* Ti2Ag4Ni2B [I4/mmm]: r²SCAN+rVV10 volume 15 Å³ per atom
* Cs2MgI3Cl [Immm]: PET-OMAD-S (machine-learned potential) formation energy -1.6 eV per atom
* HfSe$_{5}$ [Cmcm]: optB88-vdW volume 27 Å³ per atom
* Ag$_{3}$ScAs$_{2}$O$_{8}$ [C2/m], under uniaxial strain of +3% in the [010] direction: r²SCAN+D3(BJ)-ATM+SOC volume 13 Å³ per atom
* gallium sesquitelluride (Ga$_{2}$Te$_{3}$) [R$\bar{3}$m], with the lattice vectors of In$_{2}$Te$_{3}$: r²SCAN+rVV10 density of states within about 0.2 eV of the Fermi level 0.441 states/eV per atom
* Cs2NaInBr2Cl4 [I4/mmm]: DFT (r2SCAN) static dielectric constant 8
* HgCu$_{2}$GeS$_{2}$Te$_{2}$ [C2], -1% biaxial strain parallel to (010): HISS calculated band gap 1.2 eV
* Mn$_{4}$Pd$_{3}$Pt [I4/mmm], under uniaxial strain of -3.6% in the [100] direction: hybrid DFT (HSE06) calculated band gap 0.0 eV